Calculated properties

ordered AlP0.25As0.75 (#25) by GFN1-xTB (tight binding) -> bulk modulus 68 GPa